[DFT (LDA)] cubic barium zirconate: mean electronic relative permittivity = 4.919, long-wavelength refractive index (mean over directions) = 2.218, birefringence (extraordinary less ordinary index) = 0.000 [experimental value: electronic permittivity = 4]
[HSEsol] tetragonal ordered In0.5Ga0.5Te in P4/mmm, under 1.5 GPa (remark: doubtful): density of states within about 0.2 eV of the Fermi level = 0.374 states/eV per atom, mean Fermi velocity = 8.381 10⁵ m/s